Fe₃Pt₂Pd₃Ni₄ (space group P2/m) by r2SCAN -> density of states within about 0.4 eV of the Fermi energy 0.620 states/eV per atom, spin polarization near EF -54.09 %, maximum spin magnetic moment on a single atom 3.387 μ_B
TaNb₂N₃ (space group P6̄m2), neutral Ta monovacancy, supercell size: 24 atoms by r2SCAN -> density of states within about 0.4 eV of the Fermi energy 0.233 states/eV per atom